formula  case  theory  remark  result
Sc in place of one Ti atom 2.8 Å below the Si/Ti-terminated C54-TiSi2(131) surface  axes a < b < c  BEEF-vdW on rescaled rev-vdW-DF2 geometries  the same calculation in rev-vdW-DF2 missed its lab check on pure metals  substitution energy (Sc taken from solid Sc, Ti returned to solid Ti) 0.75 eV; segregation energy (from the like site 4.6 Å deep, negative if this site is favored) 0.00 eV
Rh_Si defect 2.6 Å beneath the Si/Ti-terminated (0001) surface of Ti5Si3  -  rev-vdW-DF2  this method missed its lab check on pure metals  substitution energy (Rh taken from solid Rh, Si returned to solid Si) 0.77 eV; segregation energy (from the like site 5.1 Å deep, negative if this site is favored) -0.35 eV
Zr in place of one Ni atom 1.7 Å below the ferromagnetic Ni(100) surface  -  rev-vdW-DF2  this method missed its lab check on pure metals  substitution energy (Zr taken from solid Zr, Ni returned to ferromagnetic solid Ni) -1.15 eV; segregation energy (from the like site 5.2 Å deep, negative if this site is favored) -0.19 eV
Pt_Ti defect 5.1 Å beneath the Si/Ti-terminated (210) surface of TiSi  lattice constants b < c < a  RPBE on rescaled rev-vdW-DF2 geometries  the same calculation in rev-vdW-DF2 missed its lab check on pure metals  substitution energy (Pt taken from solid Pt, Ti returned to solid Ti) 1.63 eV
Zn in place of one Ru atom 4.4 Å below the Ru(10-11) surface  -  r²SCAN+rVV10 on rescaled rev-vdW-DF2 geometries  the same calculation in rev-vdW-DF2 missed its lab check on pure metals  substitution energy (Zn taken from solid Zn, Ru returned to solid Ru) 0.43 eV
substitutional Ni on the Si site 4.5 Å below the Mo/Si-terminated (110) surface of tetragonal MoSi2  -  BEEF-vdW on rescaled rev-vdW-DF2 geometries  the same calculation in rev-vdW-DF2 missed its lab check on pure metals  substitution energy (Ni taken from ferromagnetic solid Ni, Si returned to solid Si) 1.75 eV